DFT results

Interstitial H neighboring interstitial H (Hᵢ–Hᵢ) in rutile TiO₂ (P4₂/mnm) (charge +2) was studied in r²SCAN, where its Q_O (Bader, single atom at r = 3.5 Å from the defect centre) equals -1.15 e, its Q_O (Bader, single atom at r = 3.6 Å from the defect centre) equals -1.20 e, its Q_O (Bader, single atom at r = 3.8 Å from the defect centre) equals -1.18 e, its Q_O (Bader, single atom at r = 5.0 Å from the defect centre) equals -1.15 e and its Q_O (Bader, single atom at r = 5.8 Å from the defect centre) equals -1.14 e.
Within r2SCAN on r2SCAN+rVV10 geometries, an O atom (bonded to H and C; accepting an H bond from O, donating an H bond to O) of intact adsorbed acetylacetone (enol) on dehydrated a-SiO₂ surface carrying free OH groups (1.4 per nm²) alongside strained, exposed Si atoms (coverage 0.69 per nm²) (remark: one small patch, and a learned potential made the glass; the surface is metastable, as it has a lower form; at best metastable, as a reacted form is lower) is found to have an O Bader charge (ground state) of -1.25 e, a q_Bader(O) with the core hole (hole charge included) of -0.75 e and a number of electrons gained by the adsorbate on core-hole formation from Bader analysis, which overestimates the charge transfer of 0.14.
An O atom (bonded to C, and to Ru of the surface) of intact adsorbed HCOOH on adsorbate-free Ru (0001) facet (coverage 0.99 per nm²) was studied in r2SCAN on r2SCAN+rVV10 geometries (remark: at best metastable, as a reacted form is lower), where its O Bader charge (ground state) equals -1.19 e, its q_Bader(O) with the core hole (hole charge included) equals -0.74 e and its number of electrons gained by the adsorbate on core-hole formation from Bader analysis, which overestimates the charge transfer equals 0.63.
An O atom (bonded to C, and to 2 Hf of the surface) of intact adsorbed MeCHO on non-crystalline HfO₂ carrying 6.7 OH per nm² of surface (coverage 0.84 per nm²) was studied in r2SCAN on r2SCAN+rVV10 geometries (remark: one small patch, and a learned potential made the glass; a bond of the surface opens), where its O Bader charge (ground state) equals -1.26 e, its q_Bader(O) with the core hole (hole charge included) equals -0.74 e and its number of electrons gained by the adsorbate on core-hole formation from Bader analysis, which overestimates the charge transfer equals 0.33.
Zr-site Si neighboring interstitial F (Si_Zr–Fᵢ) in monoclinic ZrO₂ (charge -1) was studied in r²SCAN, where its O Bader charge averaged over 3 atoms located 2.0 Å from the center of the defect equals -1.51 e, its Q_O (Bader, single atom at r = 2.6 Å from the defect centre) equals -1.29 e, its O Bader charge averaged over 3 atoms located 2.7 Å from the center of the defect equals -1.27 e, its Zr Bader charge averaged over 2 atoms located 3.4 Å from the center of the defect equals 2.65 e, its Q_Zr (Bader, single atom at r = 3.5 Å from the defect centre) equals 2.67 e and its Q_Zr (Bader, single atom at r = 3.6 Å from the defect centre) equals 2.67 e.
Within r²SCAN, interstitial Al in alpha-Al2O3 (R-3c) (charge +3, atom: O with 5 Al at 1.85 to 2.15 Å, 1.9 Å from the defect) is found to have a net Bader charge on O in the ground state of -1.69 e and a shift in the QTAIM atomic charge of O from its value in the defect-free crystal of -0.02 e.
Sn-site Al neighboring Sn-site Sb (AlSn–SbSn) in cassiterite (SnO₂) (charge 0) was studied in r²SCAN, where its O Bader charge averaged over 2 atoms located 1.2 Å from the center of the defect equals -1.34 e, its O Bader charge averaged over 2 atoms located 2.5 Å from the center of the defect equals -1.36 e, its O Bader charge averaged over 2 atoms located 2.6 Å from the center of the defect equals -1.28 e, its O Bader charge averaged over 2 atoms located 3.3 Å from the center of the defect equals -1.37 e, its O Bader charge averaged over 2 atoms located 3.4 Å from the center of the defect equals -1.27 e and its O Bader charge averaged over 2 atoms located 4.0 Å from the center of the defect equals -1.29 e.
Pt on In's site in bixbyite In2O3 (Ia-3) (charge +1, on the In site with 6 O at 2.18 Å, atom: O with 1 Pt at 2.04 Å and 3 In at 2.20 to 2.26 Å, 2.0 Å from the defect) was studied in r²SCAN, where its net Bader charge on O in the ground state equals -1.13 e and its shift in the QTAIM atomic charge of O from its value in the defect-free crystal equals 0.16 e.
An O atom (bonded to N, and to Si of the surface) of intact adsorbed Co(CO)3(NO) on bare Si(100) p(2×2) surface with tilted dimers (coverage 0.85 per nm²) was studied in r2SCAN on r2SCAN+rVV10 geometries, where its O Bader charge (ground state) equals -0.97 e.
Within r2SCAN on r2SCAN+rVV10 geometries, an O atom (bonded to H and C, and to Ir of the surface; donating an H bond to O) of intact adsorbed MeOH on Ir(111) surface with a 1/4 ML (2×2) oxygen overlayer in fcc hollow sites (coverage 0.98 per nm²) is found to have an O Bader charge (ground state) of -1.16 e, a q_Bader(O) with the core hole (hole charge included) of -0.77 e and a number of electrons gained by the adsorbate on core-hole formation from Bader analysis, which overestimates the charge transfer of 0.33.
Ag on Zn's site next to a vacancy of O in wurtzite ZnO (P63mc) (charge -1, atom: O with 3 Zn at 1.93 to 1.94 Å and 1 Ag at 2.36 Å, 2.4 Å from the defect) was studied in r²SCAN, where its net Bader charge on O in the ground state equals -1.25 e and its shift in the QTAIM atomic charge of O from its value in the defect-free crystal equals 0.02 e.
Within r²SCAN, O-site F neighboring interstitial H (F_O–Hᵢ) in cubic Sc₂O₃ (charge 0) is found to have an O Bader charge averaged over 2 atoms located 5.1 Å from the center of the defect of -1.38 e, a Q_O (Bader, single atom at r = 5.6 Å from the defect centre) of -1.38 e and a Q_Sc (Bader, single atom at r = 6.1 Å from the defect centre) of 2.08 e.
Within r2SCAN on r2SCAN+rVV10 geometries, a surface O atom (bonded to 2 Zn, and to Al of the adsorbate; 0.2 Å below the adsorbate-free surface's top heavy atom) beside the adsorbed product of the step O-AlCl2* + H2O → O-AlCl(OH)* + HCl (earlier: AlCl3 monomer binds at O-H and loses Cl as HCl) on non-crystalline InGaZnO₄ carrying 6.9 OH per nm² of surface (coverage 0.86 per nm²) (remark: one small patch, and a learned potential made the glass; the surface is metastable, as it has a lower form; the product may have lower forms) is found to have an O Bader charge (ground state) of -1.43 e and a q_Bader(O) with the core hole (hole charge included) of -0.84 e.
Within r2SCAN on r2SCAN+rVV10 geometries, an O atom (bonded to Si and Ti of the surface) of reacted N2O (split into N2 (on Ti) and O (on Si and Ti)) on clean C54-TiSi₂(001) (coverage 0.64 per nm²) (remark: the thin slab distorts; the surface is metastable, as it has a lower form; other products may be lower) is found to have an O Bader charge (ground state) of -1.43 e, a q_Bader(O) with the core hole (hole charge included) of -0.91 e and a number of electrons gained by the adsorbate on core-hole formation from Bader analysis, which overestimates the charge transfer of 0.51.
Within r2SCAN on r2SCAN+rVV10 geometries, an O atom (bonded to H and C) of intact adsorbed HCOOH on bare Ge(100) p(2×2) surface with tilted dimers (coverage 0.78 per nm²) is found to have an O Bader charge (ground state) of -1.19 e.
An O atom (bonded to 3 Rh of the surface) of reacted N2O (split into N2 (on Rh) and O (on Rh)) on bare Rh(111) (coverage 1.01 per nm²) was studied in r2SCAN on r2SCAN+rVV10 geometries (remark: other products may be lower), where its O Bader charge (ground state) equals -0.75 e, its q_Bader(O) with the core hole (hole charge included) equals -0.62 e and its number of electrons gained by the adsorbate on core-hole formation from Bader analysis, which overestimates the charge transfer equals 0.87.